formula & case & functional & average length of the Cu–O bonds [Å] & average length of the Cu–C bonds [Å] & smallest intermolecular F–H separation [Å] & smallest intermolecular C–H separation [Å] & smallest intermolecular F–C separation [Å] & smallest intermolecular Cu–C separation [Å] \\
\hline
solid Cu(C7H10)(tfac) (C7H10 has SMILES C=C(C)C#CCC) & molecular crystal, space group P-1, 2 formula units per primitive cell & rev-vdW-DF2 & 1.939 & 1.941 & 2.37 & 2.80 & 3.11 & 3.38 \\